Crystal	Space group	Method	Remark	Result
Mn3TiS6	R3	r²SCAN	-	root mean square atomic displacement (Mn, ∥ c, 298 K) 0.095 Å; rms displacement of Mn perpendicular to c at 298 K 0.092 Å; root mean square atomic displacement (Ti, ∥ c, 298 K) 0.096 Å; rms displacement of Ti perpendicular to c at 298 K 0.099 Å; root mean square atomic displacement (S, ∥ c, 298 K) 0.100 Å; rms displacement of S perpendicular to c at 298 K 0.092 Å
CuAu-ordered Ga0.5Al0.5N	-	r²SCAN	signs depend on the cell's orientation	EO coefficient r51 -0.31 pm/V; EO coefficient r13 -0.24 pm/V